We ran DFT-PBEsol on Cs₄Ca₄SbPAs₂ (space group I4mm, tetragonal) and found that its formation energy is -0.85 eV per atom.
We ran HSE06+BSE on TlHF2 (space group R-3m) and found that its binding energy of the lowest direct exciton is 1.004 eV and its refractive index at 589 nm with excitons is 1.780.
We ran vdW-DF on LaIr₂In₂ (space group I4/mmm, tetragonal) (remark: doubtful: it includes the strain energy of another functional's geometry) and found that its formation energy is -0.20 eV per atom.
When ordered Ta₀.₅Nb₂.₅Co (space group I4/mmm, tetragonal) is calculated with DFT-r2SCAN, the volume is 16.1 Å³ per atom.
We ran DFT-r2SCAN on LaCoP (space group I4₁md, tetragonal) (ε_biax = -1.6% in the (001) plane) and found that its strain normal to the (001) plane is 1.488 %.
When ScTaB₄ (space group P6/mmm, hexagonal) is calculated with r2SCAN+SOC, the volume is 9.4 Å³ per atom.
When double perovskite Ba₂ScNbO₆ (pressure: 8 GPa) is calculated with PET-OMat-S (machine-learned potential), the volume is 13.8 Å³ per atom.
We ran rSCAN on Cu₂In₂Sn (space group P3̄m1, trigonal) (using the Rh₂In₂Sn cell parameters) and found that its density of states within about 0.2 eV of the Fermi level is 0.327 states/eV per atom.
When ScTiP₂ (space group R3̄m, rhombohedral) (pressure: 5 GPa) is calculated with r2SCAN+D3(BJ), the volume is 16.0 Å³ per atom.
We ran HSEsol+SOC on AgSb3 (space group P4/mmm) and found that its volume is 24.2 Å³ per atom.
When Ca₂Pt₂CoNiP₄ (space group C222, orthorhombic) is calculated with DFT-HSE06, the density of states within about 0.2 eV of the Fermi level is 0.247 states/eV per atom, the spin polarisation near the Fermi level is 3.37 % and the largest spin moment on one atom is 1.843 μB.
When AlBP₂ (space group R3m, rhombohedral) (under uniaxial strain of +1% in the [0001] direction) is calculated with DFT-r2SCAN, the lowest optical phonon at the zone centre (negative if imaginary) is 148.1 cm⁻¹, the mean lattice thermal conductivity at 300 K is 61.46 W/(m K), the lattice thermal conductivity across the c axis at 300 K is 60.32 W/(m K), the lattice thermal conductivity along the c axis at 300 K is 63.74 W/(m K) and the mean lattice thermal conductivity at 300 K with a single isotope of each element is 62.39 W/(m K).
When HfV₃Ga₂C₂ (space group P3m1, trigonal) is calculated with mBEEF, the volume is 12.7 Å³ per atom.
We ran PET-MAD-S 1.6 (machine-learned potential) on TaNb₂Mo₂Rh (space group I4mm, tetragonal) and found that its shear modulus (Hill average) is 78.72 GPa, its Young's modulus (Hill average) is 206.9 GPa, its highest zone-centre vibration of the computed cell is 249.9 cm⁻¹, its energy of mixing from Ta3Mo2Rh and Nb3Mo2Rh in the P4/mmm structure is -5.360 meV/atom, its Poisson's ratio (Hill average) is 0.314 and its longitudinal speed of sound in a polycrystal is 5.114 km/s.
We ran DFT-r2SCAN on Ca₂AuN (space group R3m, rhombohedral) and found that its mean electron effective mass is 0.18 electron masses.
When CoSi (cobalt monosilicide) (space group Pnma, orthorhombic) (ε_biax = +1.2% in the (001) plane) is calculated with SG4, the volume is 11.4 Å³ per atom.